First-principles data

compound, system, functional, remark, result
amorphous Si3N4 with 4.3 NH2 and 4.3 NH per 100 Å² of surface, "reaction [C8H17O3P]H* + HfCl4 → [C8H17O3P]HfCl3* + HCl at a full inhibitor layer of octylphosphonic acid (bound by OctPO3H2 + NH2* → PC8H18O3* + NH3; 4.3 per nm²), 1.16 nm² cell, gas at 10 Pa", transition-state theory on rev-vdW-DF2//r2SCAN+rVV10, "not checked against measurements; a chelated product may be lower; from a constrained structure, not a true saddle; its edge-sharing tetrahedra may be unusually reactive; one patch of a glass that a learned potential made; the slab has a lower form; the top may be a constrained point on the way into the layer; with estimated vibrations", "log10 of the net turnover frequency in s⁻¹ at 150 °C, neglecting competing reactions -19.5; log10 of the net turnover frequency in s⁻¹ at 250 °C, neglecting competing reactions -16.0; log10 of the net turnover frequency in s⁻¹ at 350 °C, neglecting competing reactions -13.7"
"Cu2O(100) with 5.6 bridging OH per nm² (a model of copper's native oxide), carrying the product of O-H* + Ru(dmpd)2 → O-Ru(dmpd)* + Hdmpd", "reaction Ru(dmpd)* + H2 → RuH* + Hdmpd, 1.43 nm² cell, gas at 10 Pa", transition-state theory on rev-vdW-DF2//r2SCAN+rVV10, "not checked against measurements; a bond of the adsorbed molecule is much longer than in the gas; a spin crossing wasn't calculated; the precursor's own reaction is doubtful; the product can fall back, so it assumes a further step that takes 1 s; the reference surface relaxed to a lower form", "log10 of the net turnover frequency in s⁻¹ at 150 °C, neglecting competing reactions -9.8; log10 of the net turnover frequency in s⁻¹ at 250 °C, neglecting competing reactions -9.9; log10 of the net turnover frequency in s⁻¹ at 350 °C, neglecting competing reactions -9.8; log10 of the net turnover frequency in s⁻¹ at 450 °C, neglecting competing reactions -7.4"
aminated m-HfO2(001) with 3.8 bridging NH2/nm² and 3.8 bridging OH/nm², "reaction O-H* + HfCl4 → O-HfCl3* + HCl, 1.06 nm² cell, gas at 10 Pa", transition-state theory on r2SCAN+rVV10, this method missed its lab check on sticking probabilities; the slab has a lower form, "log10 of the net turnover frequency in s⁻¹ at 150 °C, neglecting competing reactions 0.2; log10 of the net turnover frequency in s⁻¹ at 250 °C, neglecting competing reactions 2.6; log10 of the net turnover frequency in s⁻¹ at 350 °C, neglecting competing reactions 3.8; log10 of the net turnover frequency in s⁻¹ at 450 °C, neglecting competing reactions 4.0"
"hydroxylated wurtzite ZnO(0001), with 5.6 bridging OH per nm²", "reaction O-H* + HfCl4 → O-HfCl3* + HCl at a full inhibitor layer of (dimethylamino)trimethylsilane (bound by SiMe3(NMe2) + H* → SiC3H9* + C2H7N; 2.8 per nm²), 1.44 nm² cell, gas at 10 Pa", transition-state theory on ωB97M-V//r2SCAN+rVV10, "not checked against measurements; a surface atom is drawn up, over an unknown barrier; from a constrained structure, not a true saddle; other bonds change too; the polar slab has an unscreened field; the top may be a constrained point on the way into the layer; with estimated vibrations", "log10 of the net turnover frequency in s⁻¹ at 150 °C, neglecting competing reactions -3.0; log10 of the net turnover frequency in s⁻¹ at 250 °C, neglecting competing reactions -2.6; log10 of the net turnover frequency in s⁻¹ at 350 °C, neglecting competing reactions -2.2"
clean C54-TiSi2(001) surface, "reaction [C5H4N]* + HfCl4 → Cl* + [C5H4N]HfCl3* at a full inhibitor layer of pyridine (bound by pyridine → C5H4N* + H*; 3.8 per nm²), less one molecule per cell,, 1.57 nm² cell, gas at 10 Pa", transition-state theory on optB88-vdW//r2SCAN+rVV10, "not checked against measurements; a lower path may exist; from a constrained structure, not a true saddle; the product can fall back, so it assumes a further step that takes 1 s; the slab has a lower form; the top may be a constrained point on the way into the layer; with estimated vibrations", "log10 of the net turnover frequency in s⁻¹ at 150 °C, neglecting competing reactions -22.1; log10 of the net turnover frequency in s⁻¹ at 250 °C, neglecting competing reactions -17.9; log10 of the net turnover frequency in s⁻¹ at 350 °C, neglecting competing reactions -15.1"
Cu(111) (clean surface), "reaction Ru(tmm)(CO)3 → Ru(tmm)(CO)2* + CO* (Ru(tmm)(CO)3 = tricarbonyl(trimethylenemethane)ruthenium), 0.88 nm² cell, gas at 10 Pa", transition-state theory on r2SCAN+rVV10, "this method missed its lab check on sticking probabilities; a lower, reacted state exists; an approximate top, which may be no true saddle; the product can fall back, so it assumes a further step that takes 1 s", "log10 of the net turnover frequency in s⁻¹ at 150 °C, neglecting competing reactions 4.2; log10 of the net turnover frequency in s⁻¹ at 250 °C, neglecting competing reactions 2.7; log10 of the net turnover frequency in s⁻¹ at 350 °C, neglecting competing reactions 0.2; log10 of the net turnover frequency in s⁻¹ at 450 °C, neglecting competing reactions -1.6"
bare W(110), "reaction MoCl5 → MoCl4* + Cl* at a full inhibitor layer of C6H6 (bound by C6H6 → C6H5* + ½ H2; 2.7 per nm²), 1.48 nm² cell, gas at 10 Pa", transition-state theory on rev-vdW-DF2//r2SCAN+rVV10, "not checked against measurements; each molecule is taken to wait as the bound ion; from a constrained structure, not a true saddle; the adsorbed precursor is ionized, so this holds only at about one per cell; the inhibitors move aside, over an unknown barrier; the product can fall back, so it assumes a further step that takes 1 s; the rate leaves out the wait in a deeper state, so may be far too fast; the top may be a constrained point on the way into the layer; the top may be too high; with estimated vibrations", "log10 of the net turnover frequency in s⁻¹ at 250 °C, neglecting competing reactions -1.2; log10 of the net turnover frequency in s⁻¹ at 400 °C, neglecting competing reactions -1.2"
"Si(100)-(2×1), with one H on each dimer atom, carrying the product of Ru(dmbd)(CO)3 → Ru(dmbd)(CO)2* + CO", "reaction Ru(dmbd)(CO)2* + H2 → Ru(dmbd)(CO)(H2)* + CO, 1.18 nm² cell, gas at 10 Pa", transition-state theory on HSE06-D3(BJ)//r2SCAN+rVV10, not checked against measurements; other bonds change too, "log10 of the net turnover frequency in s⁻¹ at 150 °C, neglecting competing reactions -18.1; log10 of the net turnover frequency in s⁻¹ at 250 °C, neglecting competing reactions -13.7; log10 of the net turnover frequency in s⁻¹ at 350 °C, neglecting competing reactions -10.8; log10 of the net turnover frequency in s⁻¹ at 450 °C, neglecting competing reactions -8.7"
"NH/TiN(111) (1 ML, adsorbed at the next-layer N sites)", "reaction Ru(dmbd)(CO)3 → Ru(dmbd)(CO)2* + CO (Ru(dmbd)(CO)3 = tricarbonyl(2,3-dimethylbutadiene)ruthenium), 0.93 nm² cell, gas at 10 Pa", transition-state theory on r2SCAN+rVV10, "this method missed its lab check on sticking probabilities; a product has no bond to the surface, and might desorb; the saddle may be that of another motion", "log10 of the net turnover frequency in s⁻¹ at 150 °C, neglecting competing reactions -12.0; log10 of the net turnover frequency in s⁻¹ at 250 °C, neglecting competing reactions -9.7; log10 of the net turnover frequency in s⁻¹ at 350 °C, neglecting competing reactions -8.1; log10 of the net turnover frequency in s⁻¹ at 450 °C, neglecting competing reactions -6.9"
α-cristobalite SiO2(101) with a surface NH2 density of 4.9 nm⁻², "reaction N-H* + Hf(NEtMe)4 → N-Hf(NEtMe)3* + HNEtMe (Hf(NEtMe)4 = tetrakis(ethylmethylamido)hafnium), 1.63 nm² cell, gas at 10 Pa", transition-state theory on HSE06-D3(BJ)//r2SCAN+rVV10, "r2SCAN+rVV10 missed its lab check on sticking probabilities; the slab has a lower form; the surface is metastable, as it has a lower form", "log10 of the net turnover frequency in s⁻¹ at 150 °C, neglecting competing reactions 0.9; log10 of the net turnover frequency in s⁻¹ at 250 °C, neglecting competing reactions -0.3; log10 of the net turnover frequency in s⁻¹ at 350 °C, neglecting competing reactions -1.1; log10 of the net turnover frequency in s⁻¹ at 450 °C, neglecting competing reactions -1.7"
Ru(10-10) (clean surface), "reaction Hf(NMe2)4 → C8H23HfN4* + H* (by C-H scission; Hf(NMe2)4 = tetrakis(dimethylamido)hafnium) at a full inhibitor layer of aniline (bound by aniline → C6H6N* + ½ H2; 3.3 per nm²), 0.92 nm² cell, gas at 10 Pa", transition-state theory on r2SCAN+rVV10, "not checked against measurements; an unconfirmed saddle; assumes that the H is carried off; crowded by its periodic images; r2SCAN+rVV10's magnetism here may be an artefact; the inhibitors move aside, over an unknown barrier; with estimated vibrations", "log10 of the net turnover frequency in s⁻¹ at 150 °C, neglecting competing reactions -15.9; log10 of the net turnover frequency in s⁻¹ at 250 °C, neglecting competing reactions -14.2; log10 of the net turnover frequency in s⁻¹ at 350 °C, neglecting competing reactions -13.0"
a-MoO3 with 4.1 OH/nm² (Mo native oxide model), "reaction Ru(EtCp)2 → C14H17Ru* + H* (by C-H scission; Ru(EtCp)2 = bis(ethylcyclopentadienyl)ruthenium) at a full inhibitor layer of pyridine (bound by pyridine → C5H4N* + H*; 2.0 per nm²), less one molecule per cell,, 1.46 nm² cell, gas at 10 Pa", transition-state theory on rev-vdW-DF2//r2SCAN+rVV10, "not checked against measurements; an unconfirmed saddle; its electronic state is in doubt; one patch of a glass that a learned potential made; the product can fall back, so it assumes a further step that takes 1 s; with estimated vibrations", "log10 of the net turnover frequency in s⁻¹ at 150 °C, neglecting competing reactions -23.1; log10 of the net turnover frequency in s⁻¹ at 250 °C, neglecting competing reactions -21.3; log10 of the net turnover frequency in s⁻¹ at 350 °C, neglecting competing reactions -20.1"
wurtzite CoO(0001) with 5.7 bridging OH per nm² (a model of cobalt's native oxide), "reaction [C4H9O3P]* + MoCl5 → Cl* + [C4H9O3P]MoCl4* at a full inhibitor layer of butylphosphonic acid (bound by BuPO3H2 → PC4H10O3* + H*; 2.8 per nm²), less one molecule per cell,, 1.40 nm² cell, gas at 10 Pa", transition-state theory on r2SCAN+rVV10, "not checked against measurements; a lower path may exist; an electron may have moved between the precursor and the surface; from a constrained structure, not a true saddle; in the adsorbed product the ligand only bridges to the surface; its electronic state is in doubt; the product can fall back, so it assumes a further step that takes 1 s; the reference layer relaxed to a lower form; the top may be a constrained point on the way into the layer; with estimated vibrations", "log10 of the net turnover frequency in s⁻¹ at 250 °C, neglecting competing reactions -1.6; log10 of the net turnover frequency in s⁻¹ at 400 °C, neglecting competing reactions -1.1; log10 of the net turnover frequency in s⁻¹ at 550 °C, neglecting competing reactions -0.8"
rutile SnO2(110) bearing 4.7 on-top (terminal) OH and 4.7 bridging OH per square nanometre, "reaction O-H* + HfCp(NMe2)3 → O-Hf(C5H5)(NMe2)2* + HNMe2 (HfCp(NMe2)3 = (cyclopentadienyl)tris(dimethylamido)hafnium), 1.29 nm² cell, gas at 10 Pa", transition-state theory on rev-vdW-DF2//r2SCAN+rVV10, this method missed its lab check on sticking probabilities; an electron probably moves on adsorption; an upper limit; no saddle was found; sensitive to the slab's thickness, "log10 of the net turnover frequency in s⁻¹ at 150 °C, neglecting competing reactions 4.1; log10 of the net turnover frequency in s⁻¹ at 250 °C, neglecting competing reactions 4.1; log10 of the net turnover frequency in s⁻¹ at 350 °C, neglecting competing reactions 3.9; log10 of the net turnover frequency in s⁻¹ at 450 °C, neglecting competing reactions 3.2"
amorphous Ta2O5 with 4.7 OH per 100 Å² of surface, "reaction O-H* + Ru(EtCp)(NC4H4) → O-Ru(NC4H4)* + EtCpH (Ru(EtCp)(NC4H4) = (ethylcyclopentadienyl)(pyrrolyl)ruthenium), 1.27 nm² cell, gas at 10 Pa", transition-state theory on optB88-vdW//r2SCAN+rVV10, r2SCAN+rVV10 missed its lab check on sticking probabilities; one patch of a glass that a learned potential made; the slab has a lower form, "log10 of the net turnover frequency in s⁻¹ at 250 °C, neglecting competing reactions -10.5; log10 of the net turnover frequency in s⁻¹ at 350 °C, neglecting competing reactions -6.0; log10 of the net turnover frequency in s⁻¹ at 450 °C, neglecting competing reactions -3.6"
amorphous InGaZnO4 with 6.9 OH per 100 Å² of surface, "reaction Hf(NEtMe)4 → Hf(NEtMe)3* + NEtMe* (Hf(NEtMe)4 = tetrakis(ethylmethylamido)hafnium), 2.33 nm² cell, gas at 10 Pa", transition-state theory on rev-vdW-DF2//r2SCAN+rVV10, "this method missed its lab check on sticking probabilities; a higher saddle may lie on the way; a lower path may exist; includes a rearrangement of the surface; one patch of a glass that a learned potential made; the adsorbed molecule has a nearly broken bond; the product can fall back, so it assumes a further step that takes 1 s; the slab has a lower form; with estimated vibrations", "log10 of the net turnover frequency in s⁻¹ at 150 °C, neglecting competing reactions -11.4; log10 of the net turnover frequency in s⁻¹ at 250 °C, neglecting competing reactions -9.3; log10 of the net turnover frequency in s⁻¹ at 350 °C, neglecting competing reactions -9.0; log10 of the net turnover frequency in s⁻¹ at 450 °C, neglecting competing reactions -10.3"